First-principles data

crystal	theory	surface energy per unit area [J m⁻²]
tetragonal strontium molybdate(114) surface	r²SCAN	0.66